formula	symmetry	system	functional	remark	result	experiment
Mg2GaPN4	Pmn21	+0.8% biaxial strain in the (001) plane	AK13	-	average high-frequency dielectric constant 4.105; orientationally averaged refractive index in the long-wavelength limit 2.026	-
Cs$_4$AuCuAs$_2$	C2/m	-	DFT (r2SCAN)	doubtful	average high-frequency dielectric constant 6.312; orientationally averaged refractive index in the long-wavelength limit 2.512	-
NaCd2AlSe3S	Cm	-	DFT-PBEsol	-	average high-frequency dielectric constant 5.851; orientationally averaged refractive index in the long-wavelength limit 2.419	-
Rb$_2$SiSe$_3$	P-1	-	DFT (r2SCAN)	-	average high-frequency dielectric constant 3.608; orientationally averaged refractive index in the long-wavelength limit 1.900	-
Mg$_6$GeO$_8$	Fm-3m	-	r2SCAN+D3(BJ)-ATM	-	average high-frequency dielectric constant 2.991; orientationally averaged refractive index in the long-wavelength limit 1.729; birefringence Δn (n$_e$ − n$_o$) 0.000	-
Mg$_3$Nb$_2$O$_8$	R-3m	-	BLYP	-	average high-frequency dielectric constant 3.452; orientationally averaged refractive index in the long-wavelength limit 1.858; birefringence Δn (n$_e$ − n$_o$) 0.039	-
zinc blende ZnO	-	-	r2SCAN+D3(BJ)	doubtful	average high-frequency dielectric constant 4.488; orientationally averaged refractive index in the long-wavelength limit 2.119	ZnO (wurtzite, P63mc): electronic permittivity = 3.7 (298 K); ZnO (zincite, P63mc): refractive index = 2
InCl	Cmcm	-0.75% biaxial strain in the (001) plane	DFT-PBEsol	doubtful	average high-frequency dielectric constant 7.425; orientationally averaged refractive index in the long-wavelength limit 2.725	-
Mg2PbGeP2As2	C2	-	DFT (r2SCAN)	doubtful	average high-frequency dielectric constant 10.87; orientationally averaged refractive index in the long-wavelength limit 3.296	-
Sr$_2$Li$_2$SSeF$_2$	P4mm	-	AM05	-	average high-frequency dielectric constant 3.972; orientationally averaged refractive index in the long-wavelength limit 1.993; birefringence Δn (n$_e$ − n$_o$) -0.118	-
K3RbPd2H4	Amm2	-	DFT (r2SCAN)	-	average high-frequency dielectric constant 4.851; orientationally averaged refractive index in the long-wavelength limit 2.203	-
NaCaP	F-43m	-	r2SCAN+D3(BJ)	-	average high-frequency dielectric constant 5.352; orientationally averaged refractive index in the long-wavelength limit 2.313; birefringence Δn (n$_e$ − n$_o$) 0.000	-